[MACE-MPA-0+D3(BJ) (machine-learned potential)] HfZrGe₂O₈ (space group I4̄), -3% biaxial strain in (001), no Poisson relaxation: energy relative to the unstrained cell = 35.08 meV/atom, mean in-plane stress, positive in tension = -18.99 GPa